First-principles data

- Si dangling bond (backed by three C) with added SH near the interface of SiO2 on the polar faces of 4H-SiC (model 3), distance from interface 1 0.7 Å, within 4H-SiC, (0001) Si-face in contact with SiO2: HSE06 hybrid DFT (remark: one site in one model; one charge is only metastable; a lower structure may be missing; the carrier is trapped on other atoms nearby; its depth differs with its charge; this method missed its lab check) (0/-1) charge transition level above the VBM of 4H-SiC 3.47 eV